Calculated properties

## As2K2Pd in Cmcm, No. 63
r2SCAN results
average volume per atom: 28 A^3/atom

## AuLuPd2 in I4/mmm, No. 139
r2SCAN results
average volume per atom: 17 A^3/atom